Simulation summary

Task: estimate the r2SCAN result for Sc5RhPt4 (space group P4/mmm).
Answer: bulk resistivity times mean free path along the axis where the product is largest 11.7 ×10⁻¹⁶ Ω m²